[PBEsol on HSE06 geometries] diamond cubic Si in Fd-3m, no. 227, defect pair of a substitutional gold impurity and interstitial vanadium, charge -1, spin 3/2, about C3v symmetry, nucleus: Au with 4 Si at 2.31 to 2.46 Å and 1 V at 2.61 Å, part of the defect, 2.61 Å from the atom with the most spin (remark: transition-metal guests' couplings missed their lab check; sensitive to the k-mesh): isotropic hyperfine parameter a for ¹⁹⁷Au = 23.9 MHz, ¹⁹⁷Au anisotropic hyperfine coupling b (A∥ = a + 2b) = 0.82 MHz